Computed values

compound & symmetry & system & theory & remark & C_Q(²⁵Mg) [MHz] & Voronoi spin population of the atom [electrons] \\
\hline
MgO & Fm-3m, No. 225 & pair made of Na replacing Mg and H in an interstitial position, charge -1, spin 1/2, about C3v symmetry, nucleus: Mg with 6 O at 1.98 to 2.12 Å, 3.53 Å from the atom with the most spin, mean of 3 alike & DD-PBE0 on HSE06 geometries & this charge is never the stable one & -7.33 & 0.002 \\